DFT results

TASK predicts that the oxygen-vacancy–fluorine complex near the interface of Al2O3-capped cation-terminated In0.5Ga0.5As(001) (0.1 Å below interface 1 on the In0.5Ga0.5As side, top Al2O3/cation-terminated In0.5Ga0.5As(001) interface) (remark: one site in one model; a metastable level in HSE06; includes a wider rearrangement of the stack; the same calculation in HSE06 missed its lab check) has a transition level above valence band of In0.5Ga0.5As (0/-1) of 0.60 eV.